Li$_4$TeSeO$_6$ (space group #1) (2 + 2 superlattice) was studied in DFT-PBE (remark: doubtful: it includes the strain energy of another functional's geometry), where its formation energy equals -1.46 eV per atom. K$_2$ClI (space group #166) was studied in PBEsol+D3(BJ), where its formation energy equals -1.96 eV per atom. lanthanum aluminum gallium oxide (La$_2$AlGaO$_6$) (space group #123) (1 + 1 superlattice) was studied in DFT-PBE (remark: doubtful: it includes the strain energy of another functional's geometry), where its formation energy equals -2.91 eV per atom. Within DFT-r2SCAN, A15 Nb3Ge (space group Pm-3n) is found to have a formation energy of -0.33 eV per atom.